DFT results

According to r2SCAN meta-GGA, the recoil ejection of H from the surface of slab of Si(100)-(2×1) with each dimer atom capped by one H and HF subsequently added at an areal density of 2.5 nm⁻² (kick along the outward normal to the H atom, which has 1 H-Si bond to the surface and lies 0.31 Å below the highest atom, 1.18 nm² cell at 0 K) has a length of its H-Si bond to the surface (before the kick) of 1.49 Å and a Bader charge of the kicked H (before the kick) of -0.60 e.